{"formula": "H3O⁺-mediated Ga–O bond hydrolysis in GaCl2(H2O)–OGa(OH)2(H2O) (Ga2O3 cluster model) in aqueous solution", "case": "3 additional explicit water molecules, 1 M etchant, hydrolysis", "xc": "ωB97M-V/C-PCM//B3LYP-D4", "remark": "this method missed its lab check; the metal has fewer neighbors than in many solids, so may react far more easily than its film; the metal may hold too few waters; ωB97M-V's barriers on metals are below measured ones; forms with a further bridge, which can be much lower, were left out", "Gibbs free energy barrier at 25 °C (largest rise from the reactants or any preceding minimum) [kJ/mol]": 20.9, "log10 of the reaction rate per bond in 1/s from the Eyring equation at 25 °C with 1 M etchant": 9.1}
{"formula": "B-O bond-breaking reaction in wet etching of borosilicate glass (modeled as a B(OH)F-OSi(OH)3 cluster) by aqueous H2F3⁻", "case": "3 additional explicit water molecules, 1 M etchant, associative mechanism", "xc": "LC-ωPBE-D3(BJ)/SMD//B3LYP-D4", "remark": "this method missed its lab check; rough, as its top isn't a saddle", "Gibbs free energy barrier at 25 °C (largest rise from the reactants or any preceding minimum, including off-path minima) [kJ/mol]": 47.4, "log10 of the reaction rate per bond in 1/s from the Eyring equation at 25 °C with 1 M etchant": 4.5}
{"formula": "Si–H bond-breaking reaction of the model silicon cluster Si(SiH3)3-H with water in the aqueous phase", "case": "alternative associative route rather than the lowest found, in neat water with 6 additional explicit waters", "xc": "PBE0-D3(BJ)/SMD//B3LYP-D4", "remark": "this method missed its lab check", "Gibbs free energy barrier at 25 °C (largest rise from the reactants or any preceding minimum) [kJ/mol]": 133.4}
{"formula": "the aqueous cleavage of the Si-N bond of Si(OH)3-NHSi(NH2)3 (a cluster model of silicon nitride) by HF with H3O⁺", "case": "3 further explicit waters, etchant at 1 mol/L, its parts already together, associative path", "xc": "PBE0-D3(BJ)/SMD//B3LYP-D4", "remark": "this method missed its lab check; ωB97M-V's Si-N barriers are far below those from measured etch rates", "Gibbs free energy barrier at 25 °C (largest rise from the reactants or any preceding minimum) [kJ/mol]": 42.1, "log₁₀(k_TST/s⁻¹) per bond (25 °C, [preassociated etchant] = 1 M)": 5.4}
{"formula": "the aqueous cleavage of the Si-N bond of SiF2-NH in the ring SiF2NH(SiH2NH)3 (a cluster model of silicon nitride) by HF2⁻", "case": "3 further explicit waters, etchant at 1 mol/L, an alternative to the lowest path found, associative path", "xc": "ωB97M-V/SMD//B3LYP-D4", "remark": "this method missed its lab check; ωB97M-V's Si-N barriers are far below those from measured etch rates", "Gibbs free energy barrier at 25 °C (largest rise from the reactants or any preceding minimum) [kJ/mol]": 28.4}
{"formula": "the aqueous cleavage of the Al-N bond of Al(OH)2(H2O)-NHAl(OH)2(H2O) (a cluster model of AlN) by HBr", "case": "3 further explicit waters, etchant at 1 mol/L, its parts already together, a path on which the metal first binds the new group", "xc": "PBE0-D3(BJ)/SMD//B3LYP-D4", "remark": "this method missed its lab check; the metal has fewer neighbors than in many solids, so may react far more easily than its film; the metal may hold too few waters; ωB97M-V's barriers on metals are below measured ones; forms with a further bridge, which can be much lower, were left out", "Gibbs free energy barrier at 25 °C (largest rise from the reactants or any preceding minimum) [kJ/mol]": 75.7, "log₁₀(k_TST/s⁻¹) per bond (25 °C, [preassociated etchant] = 1 M)": -0.5}
{"formula": "neutral aqueous hydrolysis of SiF3–NHCH3 (a cluster mimicking SiCN) at the Si–N bond", "case": "neat H₂O, associative path, 3 added explicit H₂O", "xc": "ωB97M-V/C-PCM//B3LYP-D4", "remark": "this method missed its lab check; ωB97M-V's Si-N barriers are far below those from measured etch rates", "Gibbs free energy barrier at 25 °C (largest rise from the reactants or any preceding minimum) [kJ/mol]": 46.8, "per-bond log10 TST rate (rate in s⁻¹) in water alone at T = 25 °C": 4.6}
{"formula": "the aqueous oxidation of the Si-Ge bond of SiH2(GeH3)-GeH3 (a cluster model of SiGe) by H2O2", "case": "4 further explicit waters, etchant at 1 mol/L, an alternative to the lowest path found, multistep oxidation", "xc": "LC-ωPBE-D3(BJ)/SMD//B3LYP-D4", "remark": "this method missed its lab check; ωB97M-V's barriers for Ge and SiGe are far above those from measured etch rates", "Gibbs free energy barrier at 25 °C (largest rise from the reactants or any preceding minimum) [kJ/mol]": 159.5}
{"formula": "SiH2(GeH3)-H cluster modelling SiGe, with its Si-H bond oxidized by H2O2 + HF in aqueous solution", "case": "3 more explicit waters, c(etchant) = 1 mol/L, etchant preassembled, oxidation in multiple steps", "xc": "ωB97M-V/C-PCM//B3LYP-D4", "remark": "this method missed its lab check", "Gibbs free energy barrier at 25 °C (largest rise from the reactants or any preceding minimum) [kJ/mol]": 142.9, "log₁₀(k_TST/s⁻¹) per bond (25 °C, [preassociated etchant] = 1 M)": -12.2}
{"formula": "Ge–Si bond oxidation in Ge(SiH3)(OH)2-SiH3 (SiGe model cluster) by aqueous HO2⁻", "case": "1 further explicit water, etchant at 1 mol/L, an alternative to the lowest path found, multistep oxidation", "xc": "PBE0-D3(BJ)/SMD//B3LYP-D4", "remark": "this method missed its lab check; with so few waters the barrier may be far off; ωB97M-V's barriers for Ge and SiGe are far above those from measured etch rates", "Gibbs free energy barrier at 25 °C (largest rise from the reactants or any preceding minimum) [kJ/mol]": 24.0}
{"formula": "oxidative reaction of H2O2 with the Si–H bond of the silicon model cluster Si(SiH3)3–H in aqueous medium", "case": "no supplementary explicit waters, 1 mol·L⁻¹ etchant, one-step oxidation pathway", "xc": "ωB97M-V/SMD//B3LYP-D4", "remark": "this method missed its lab check; a closed shell was kept, though an open one is lower; B3LYP-D4 and ωB97M-V disagree, so the saddle may be misplaced; probably too high, as this functional overestimates saddles with a long O-O bond", "Gibbs free energy barrier at 25 °C (largest rise from the reactants or any preceding minimum) [kJ/mol]": 185.0, "log10 of the reaction rate per bond in 1/s from the Eyring equation at 25 °C with 1 M etchant": -19.6, "log10 of the bimolecular Eyring rate constant per bond (L mol⁻¹ s⁻¹, 25 °C, dilute limit)": -19.6}
{"formula": "HF2⁻-mediated Si–O bond scission in the SiO2 model cluster Si(OSiH3)(OH)2-OSiH3 in water", "case": "6 additional explicit water molecules, 1 M etchant, associative mechanism", "xc": "ωB97M-V/C-PCM//B3LYP-D4", "remark": "this method missed its lab check", "Gibbs free energy barrier at 25 °C (largest rise from the reactants or any preceding minimum) [kJ/mol]": 51.7, "log10 of the reaction rate per bond in 1/s from the Eyring equation at 25 °C with 1 M etchant": 3.7}
{"formula": "NH2O⁻-induced Si–H bond rupture in Si(SiH3)2F-H (a molecular model of silicon) in aqueous media", "case": "3 additional explicit water molecules, 1 M etchant, associative mechanism", "xc": "DLPNO-CCSD(T)/CBS//B3LYP-D4 plus ωB97M-V/SMD solvation", "remark": "this method missed its lab check", "Gibbs free energy barrier at 25 °C (largest rise from the reactants or any preceding minimum, including off-path minima) [kJ/mol]": 85.0, "log10 of the reaction rate per bond in 1/s from the Eyring equation at 25 °C with 1 M etchant": -2.1}
{"formula": "breaking of the germanium-germanium bond in GeH2(GeH3)-GeH3 (a molecular model of germanium) by the HF2⁻ ion in water", "case": "direct reaction in 1 M etchant without forming an adduct, 2 extra explicit solvent waters", "xc": "ωB97M-V/C-PCM//B3LYP-D4", "remark": "this method missed its lab check; a lower path may exist; ωB97M-V's barriers for Ge and SiGe are far above those from measured etch rates", "Gibbs free energy barrier at 25 °C (largest rise from the reactants or any preceding minimum) [kJ/mol]": 152.9, "log10 of the reaction rate per bond in 1/s from the Eyring equation at 25 °C with 1 M etchant": -14.0}
{"formula": "Si–Ge bond oxidation in SiH2(GeH3)-GeH3 (SiGe model cluster) by aqueous HO2⁻", "case": "stepwise oxidation mechanism, 2 additional explicit waters, etchant concentration 1 mol/L", "xc": "LC-ωPBE-D3(BJ)/SMD//B3LYP-D4", "remark": "this method missed its lab check; ωB97M-V's barriers for Ge and SiGe are far above those from measured etch rates", "Gibbs free energy barrier at 25 °C (largest rise from the reactants or any preceding minimum) [kJ/mol]": 79.0, "log10 of the reaction rate per bond in 1/s from the Eyring equation at 25 °C with 1 M etchant": -1.0}
{"formula": "the aqueous cleavage of the Si-N bond of Si(NH2)3-NH2 (a cluster model of silicon nitride) by OH⁻", "case": "1 further explicit water, etchant at 1 mol/L, associative path", "xc": "PBE0-D3(BJ)/SMD//B3LYP-D4", "remark": "this method missed its lab check; with so few waters the barrier may be far off; ωB97M-V's Si-N barriers are far below those from measured etch rates", "Gibbs free energy barrier at 25 °C (largest rise from the reactants or any preceding minimum) [kJ/mol]": 67.8, "log10 of the reaction rate per bond in 1/s from the Eyring equation at 25 °C with 1 M etchant": 0.9}
{"formula": "the aqueous cleavage of the Ga-N bond of Ga(NH2)2(NH3)-NHGa(NH2)2(NH3) (a cluster model of GaN) by HF", "case": "3 further explicit waters, etchant at 1 mol/L, an alternative to the lowest path found, a path on which the metal first binds the new group", "xc": "PBE0-D3(BJ)/SMD//B3LYP-D4", "remark": "this method missed its lab check; the metal has fewer neighbors than in many solids, so may react far more easily than its film; the metal may hold too few waters; ωB97M-V's barriers on metals are below measured ones; forms with a further bridge, which can be much lower, were left out", "Gibbs free energy barrier at 25 °C (largest rise from the reactants or any preceding minimum) [kJ/mol]": 65.9}
{"formula": "silicon nitride wet-etch step in which water, aided by HF, cleaves the Si-N bond of the model cluster Si(NH2)3-NH2 in aqueous solution", "case": "3 additional explicit water molecules, 1 M etchant, associative mechanism", "xc": "DLPNO-CCSD(T)/CBS//B3LYP-D4 plus ωB97M-V/SMD solvation", "remark": "this method missed its lab check; another of the molecules may react from a side branch more easily; ωB97M-V's Si-N barriers are far below those from measured etch rates", "Gibbs free energy barrier at 25 °C (largest rise from the reactants or any preceding minimum) [kJ/mol]": 46.0, "log10 of the reaction rate per bond in 1/s from the Eyring equation at 25 °C with 1 M etchant": 4.7}
{"formula": "the aqueous cleavage of the Si-O bond of SiF3-OSiH3 (a cluster model of SiO2) by acid hydrolysis with H3O⁺", "case": "2 further explicit waters, etchant at 1 mol/L, associative path", "xc": "ωB97M-V/C-PCM//B3LYP-D4", "remark": "this method missed its lab check; probably too high, as the hydronium must stay beside the bond", "Gibbs free energy barrier at 25 °C (largest rise from the reactants or any preceding minimum) [kJ/mol]": 90.7, "log10 of the reaction rate per bond in 1/s from the Eyring equation at 25 °C with 1 M etchant": -3.1}
{"formula": "Si-Si oxidation step for Si in NH3/H2O2/H2O solution (cluster model: SiH2(OH)-SiH3)", "case": "3 more explicit waters, c(etchant) = 1 mol/L, etchant preassembled, oxidation in multiple steps", "xc": "DLPNO-CCSD(T)/CBS//B3LYP-D4 plus ωB97M-V/SMD solvation", "remark": "this method missed its lab check", "Gibbs free energy barrier at 25 °C (largest rise from the reactants or any preceding minimum) [kJ/mol]": 50.6, "log₁₀(k_TST/s⁻¹) per bond (25 °C, [preassociated etchant] = 1 M)": 3.9}
{"formula": "SiH(GeH3)2-H cluster modelling SiGe, with its Si-H bond oxidized by H2O2 + HCl in aqueous solution", "case": "one-step oxidation by 1 molar preassociated etchant with 3 added explicit waters", "xc": "LC-ωPBE-D3(BJ)/SMD//B3LYP-D4", "remark": "this method missed its lab check", "Gibbs free energy barrier at 25 °C (largest rise from the reactants or any preceding minimum) [kJ/mol]": 162.2, "log₁₀(k_TST/s⁻¹) per bond (25 °C, [preassociated etchant] = 1 M)": -15.6}
{"formula": "aqueous SiF3-OSi(OH)3 + HF reaction (Si–O cleavage, SiO2 cluster model)", "case": "no further explicit waters, etchant at 1 mol/L, associative path", "xc": "LC-ωPBE-D3(BJ)/SMD//B3LYP-D4", "remark": "this method missed its lab check", "Gibbs free energy barrier at 25 °C (largest rise from the reactants or any preceding minimum) [kJ/mol]": 101.6, "log10 of the reaction rate per bond in 1/s from the Eyring equation at 25 °C with 1 M etchant": -5.0}
{"formula": "the aqueous cleavage of the Ge-Si bond of Ge(SiH3)(OH)2-SiH3 (a cluster model of SiGe) by HF", "case": "no further explicit waters, etchant at 1 mol/L, direct path with no adduct", "xc": "LC-ωPBE-D3(BJ)/SMD//B3LYP-D4", "remark": "this method missed its lab check; ωB97M-V's barriers for Ge and SiGe are far above those from measured etch rates", "Gibbs free energy barrier at 25 °C (largest rise from the reactants or any preceding minimum) [kJ/mol]": 182.5, "log10 of the reaction rate per bond in 1/s from the Eyring equation at 25 °C with 1 M etchant": -19.2}
{"formula": "the aqueous cleavage of the Si-N bond of Si(OH)3-N(SiH3)2 (a cluster model of silicon nitride) by acetic acid", "case": "3 further explicit waters, etchant at 1 mol/L, associative path", "xc": "r2SCAN-D4/SMD//B3LYP-D4", "remark": "this method missed its lab check; ωB97M-V's Si-N barriers are far below those from measured etch rates", "Gibbs free energy barrier at 25 °C (largest rise from the reactants or any preceding minimum) [kJ/mol]": 71.9, "log10 of the reaction rate per bond in 1/s from the Eyring equation at 25 °C with 1 M etchant": 0.2}
{"formula": "Si-O bond breaking by aqueous HF/HCl etchant in the Si(CH3)2(OH)-OSiH3 cluster model of low-k carbon-doped oxide", "case": "reactants plus 3 explicit H2O, preformed etchant complex conc. 1 M, associative mechanism", "xc": "PBE0-D3(BJ)/SMD//B3LYP-D4", "remark": "this method missed its lab check", "Gibbs free energy barrier at 25 °C (largest rise from the reactants or any preceding minimum) [kJ/mol]": 70.8, "log₁₀(k_TST/s⁻¹) per bond (25 °C, [preassociated etchant] = 1 M)": 0.4}
{"formula": "the aqueous cleavage of the Si-O bond of Si(CH=CH2)(CH3)2-OSiH3 (a cluster model of a silylated oxide or low-k film) by water (helped by H3PO4)", "case": "3 further explicit waters, etchant at 1 mol/L, an alternative to the lowest path found, direct path with no adduct", "xc": "r2SCAN-D4/SMD//B3LYP-D4", "remark": "this method missed its lab check", "Gibbs free energy barrier at 25 °C (largest rise from the reactants or any preceding minimum) [kJ/mol]": 104.5}
{"formula": "the aqueous cleavage of the Si-O bond of Si(C(CH3)3)(CH3)2-OSiH3 (a cluster model of a silylated oxide or low-k film) by HF2⁻", "case": "3 further explicit waters, etchant at 1 mol/L, an alternative to the lowest path found, associative path", "xc": "r2SCAN-D4/SMD//B3LYP-D4", "remark": "this method missed its lab check", "Gibbs free energy barrier at 25 °C (largest rise from the reactants or any preceding minimum) [kJ/mol]": 101.6}
{"formula": "Sn–N bond cleavage in SnF3-NHSn(OH)3 (a cluster model of an oxidized tin nitride surface) by HF in aqueous solution", "case": "pathway with the entering group first bound to the metal, at 1 M etchant with 3 more explicit waters", "xc": "PBE0-D3(BJ)/SMD//B3LYP-D4", "remark": "this method missed its lab check; rough, as its top isn't a saddle; the metal has fewer neighbors than in many solids, so may react far more easily than its film; the metal may hold too few waters; ωB97M-V's barriers on metals are below measured ones; forms with a further bridge, which can be much lower, were left out", "Gibbs free energy barrier at 25 °C (largest rise from the reactants or any preceding minimum) [kJ/mol]": 96.3, "log10 of the reaction rate per bond in 1/s from the Eyring equation at 25 °C with 1 M etchant": -4.1}
{"formula": "aqueous cleavage of the Si-O bond of SiF-O at a corner of the cage Si4O6, whose other corners bear H (a cluster model of SiO2) by water (helped by H3PO4)", "case": "3 additional explicit water molecules, 1 M etchant, associative mechanism", "xc": "r2SCAN-D4/SMD//B3LYP-D4", "remark": "this method missed its lab check", "Gibbs free energy barrier at 25 °C (largest rise from the reactants or any preceding minimum) [kJ/mol]": 31.7, "log10 of the reaction rate per bond in 1/s from the Eyring equation at 25 °C with 1 M etchant": 7.2}
{"formula": "aqueous SiF3-N(CH3)2 + HF reaction (Si–N cleavage, SiCN cluster model)", "case": "3 additional explicit water molecules, 1 M etchant, associative mechanism", "xc": "PBE0-D3(BJ)/SMD//B3LYP-D4", "remark": "this method missed its lab check; rough, as its top isn't a saddle; ωB97M-V's Si-N barriers are far below those from measured etch rates", "Gibbs free energy barrier at 25 °C (largest rise from the reactants or any preceding minimum) [kJ/mol]": 55.6, "log10 of the reaction rate per bond in 1/s from the Eyring equation at 25 °C with 1 M etchant": 3.0}
{"formula": "the aqueous cleavage of the Ge-O bond of Ge(OH)3-OGe(OH)3 (a cluster model of GeO2) by water", "case": "1 further explicit water, in pure water, an alternative to the lowest path found, associative path", "xc": "r2SCAN-D4/SMD//B3LYP-D4", "remark": "this method missed its lab check", "Gibbs free energy barrier at 25 °C (largest rise from the reactants or any preceding minimum) [kJ/mol]": 55.4}
{"formula": "OH⁻-mediated Si–N bond scission in the SiCN model cluster SiF3-NHCH3 in water", "case": "3 additional explicit water molecules, 1 M etchant, associative mechanism", "xc": "PBE0-D3(BJ)/SMD//B3LYP-D4", "remark": "this method missed its lab check; ωB97M-V's Si-N barriers are far below those from measured etch rates", "Gibbs free energy barrier at 25 °C (largest rise from the reactants or any preceding minimum) [kJ/mol]": 41.4, "log10 of the reaction rate per bond in 1/s from the Eyring equation at 25 °C with 1 M etchant": 5.5}